Calculated properties

## ordered InP0.75As0.25 (space group R3m)
DFT-PBEsol results
calculated widest gap near the Fermi level: 0.206 eV
calculated gap between filled and empty levels: 0.206 eV

## InGaAlAs3(100) surface (space group Imm2), film 8.2 angstroms in thickness
HSE06@PBE results
electron affinity: 3.76 eV

## ScNiSi (space group Pnma), Hf_Sc defect, 25% Hf doping
PW91+SOC results
density of states within about 0.4 eV of the Fermi level: 0.553 states/eV per atom

## InAlO3 (space group R3c), (11-20) surface, 7.8 Å film
DFT-PBE results
surface energy: 1.16 J/m2